Computed values

Crystal & Symmetry & System & Method & Remark & Surface energy [J m-2] \\
\hline
indium aluminum arsenide (In2AlAs3) & Cmc21, no. 36 & (110)-oriented surface, thickness t = 4.1 Å & r2SCAN+rVV10+SOC & doubtful: it includes the strain energy of another functional's geometry & 0.61 \\